Simulation summary

| compound | case | functional | remark | result |
|---|---|---|---|---|
| V_O–Cl complex near the Al2O3/cation-terminated In0.5Ga0.5As(001) interface | 0.1 Å inside In0.5Ga0.5As from interface 1, the cation-terminated top In0.5Ga0.5As (001) surface capped by Al2O3 | HSE06 hybrid DFT | one site in one model; includes a wider rearrangement of the stack; not checked against measurements | binding energy (positive if bound) relative to a free Cl atom (charge +1 before and after) 3.16 eV; binding energy (positive if bound) relative to a free Cl atom (Fermi level at the VBM of In0.5Ga0.5As) 2.83 eV; binding energy (positive if bound) relative to a free Cl atom (Fermi level at mid-gap of In0.5Ga0.5As) 2.57 eV; binding energy (positive if bound) relative to a free Cl atom (Fermi level at the CBM of In0.5Ga0.5As) 2.31 eV |
| near-interface V_O–Cl defect in the o-HfO2(100)/a-SiO2 stack | depth into orthorhombic HfO2 from interface 1: 0.3 Å | HISS | one site in one model; includes a wider rearrangement of the stack; not checked against measurements | binding energy (positive if bound) relative to a free Cl atom (charge +2 before and after) -0.09 eV; binding energy (positive if bound) relative to a free Cl atom (charge +1 before and after) 4.15 eV; binding energy (positive if bound) relative to a free Cl atom (charge 0 before and after) 1.84 eV; binding energy (positive if bound) relative to a free Cl atom (charge -1 before and after) 3.12 eV; binding energy (positive if bound) relative to a free Cl atom (Fermi level at mid-gap of orthorhombic HfO2) 2.27 eV; binding energy (positive if bound) relative to a free Cl atom (Fermi level at the CBM of orthorhombic HfO2) 2.08 eV |